Computed values

- atomistic model 3 of SiO₂ on the (001) surface of silicon, Si atom (bonded to 1 H at 1.46 Å and 3 O at 1.62 to 1.64 Å; bonded to the added H; 1.9 Å into the amorphous SiO2 from the interface) at a regular Si-Si bond with added H (charge 0; spin moment 1 μB; 0.5 Å into the Si from the interface) in a stack: r²SCAN ΔSCF on HSE06 geometries (remark: atoms' shifts narrowly missed their lab check; one small model of the interface; the mean of any spin-split line; the passivant doesn't stay bonded at the defect; the named bond stays whole, and another breaks; the frozen core made Si's shifts 12% too large in test molecules; includes this model's interface dipole) Si 2p XPS chemical shift from the mean binding energy inside the defect-free silicon 3.35 eV
- diamond cubic Si [Fd-3m], In on Si's site next to interstitial F, charge 0, atom: Si with 1 F at 1.65 Å and 3 Si at 2.33 Å, 1.7 Å from the defect: r²SCAN ΔSCF (remark: such values missed their lab check; one k-point can split like atoms by about 0.3 eV; the frozen core may make Si's shifts 10 to 20% too large) Si 2p binding energy shift with respect to the pristine bulk 1.07 eV, Si 2p initial-state CLS vs. defect-free bulk 0.82 eV, final-state relaxation contribution to the Si 2p BE shift from the perfect-lattice value 0.25 eV